r2SCAN meta-GGA predicts that AuSi2N3 (space group Cmc21) (+2.4% biaxial strain in the (100) plane, other dimensions held) has a hole mass (harmonic mean over directions) of 0.961 m_e and a mean in-plane stress, positive in tension of 9.554 GPa.
DFT (PBEsol) predicts that CdZnW2O8 (space group P2) (+1.2% strain applied along the [100] axis) (remark: doubtful) has a hole mass (harmonic mean over directions) of 1.066 m_e.
DFT (PBE) predicts that HfZrGe2O8 (space group Pmm2) (remark: doubtful) has a hole mass (harmonic mean over directions) of 1.036 m_e.
r2SCAN meta-GGA predicts that Mg2SnSiN4 (space group C2) ((001) plane strained biaxially by +3.6%, remaining dimensions unchanged) has a hole mass (harmonic mean over directions) of 4.839 m_e, an energy relative to the unstrained cell of 34.82 meV/atom and a mean in-plane stress, positive in tension of 12.12 GPa.
DFT (PBEsol) gives BaSrTi2O6 (space group I4mm) (+2% strain applied along the [100] axis) (remark: doubtful) a hole mass (harmonic mean over directions) of 1.145 m_e.
AM05 gives SnTiS4 (space group P-3m1) (remark: doubtful: the gap is so narrow that the bands may be inverted) a hole mass (harmonic mean over directions) of 0.650 m_e.
PBE+D3(BJ) gives CdSiO3 (space group C2/m) (at the lattice parameters of HgSiO3) (remark: doubtful) a hole mass (harmonic mean over directions) of 2.240 m_e.
TPSS gives ScBN2 (space group Pmm2) a hole mass (harmonic mean over directions) of 1.130 m_e.
DFT (PBE) predicts that Na3ScF2I4 (space group I4/mmm) has a hole mass (harmonic mean over directions) of 2.013 m_e.
DFT-LDA predicts that PbZrO3 (space group Pm-3m) (on the lattice of PbTiO3) has a hole mass (harmonic mean over directions) of 0.379 m_e.
DFT (PBEsol) predicts that Hf2Zr2SnS10 (space group P-3m1) ((0001) biaxial strain, ε = +1.5%) has a hole mass (harmonic mean over directions) of 0.630 m_e.
DFT (PBEsol) gives an atomically thin sheet of ordered W0.5Mo0.5S2 (+2% in-plane uniaxial strain perpendicular to the shortest lattice vector, other dimensions fixed) (remark: doubtful) a hole mass (harmonic mean over directions) of 2.942 m_e.
AM05 gives BaFCl (space group P4/nmm) ((100) plane strained biaxially by -1.5%, remaining dimensions unchanged) a hole mass (harmonic mean over directions) of 1.429 m_e, an energy relative to the unstrained cell of 3.454 meV/atom and a mean in-plane stress, positive in tension of -1.643 GPa.
DFT (PBEsol) predicts that Hg2Mg3S4Se (space group R3m) (remark: doubtful: the gap is so narrow that the bands may be inverted) has a hole mass (harmonic mean over directions) of 0.170 m_e.
rSCAN predicts that MgSiN2 (space group R3m) (remark: doubtful) has a hole mass (harmonic mean over directions) of 0.959 m_e.
MS2 gives W2Mo2S7Se (space group Pm) ((001) biaxial strain, ε = -2.4%) a hole mass (harmonic mean over directions) of 0.901 m_e.